Computed values

| crystal | symmetry | functional | volume [Å³ per atom] |
|---|---|---|---|
| YNi2Ge3 | I4/mmm | r2SCAN | 16.4 |